Calculated properties

Compound  Symmetry  Functional  Result
Ti4V2O9  Cc, No. 9  r2SCAN+U  effective valence band density of states (300 K) 2.5e+20 cm^-3; splitting between the top valence band and the next same-spin band 0.00 eV; splitting between the highest spin-up and highest spin-down valence states 0.08 eV
Ba3P2O2S6  P-3m1, No. 164  r2SCAN+rVV10  distance to the convex hull 42 meV per atom; cohesive energy (E_coh) 4.82 eV per atom; crystallographic density Dx 3.69 g cm⁻³